Calculated properties

Crystal & Theory & Remark & Activation energy including any defect formation (along [1-10]) [eV] & Activation energy including any defect formation (along [11-2]) [eV] & Activation energy in the easiest direction minus the bulk's [eV] & Activation energy in the easiest direction minus the bulk's, plus the segregation energy [eV] \\
\hline
diffusion of tantalum along the Σ3 (111)[1$\bar{1}$0] symmetrical tilt grain boundary in face-centered cubic rhodium & DFT (PBEsol) & the same calculation in r2SCAN missed its lab check & 3.69 & 3.69 & -0.36 & -0.44 \\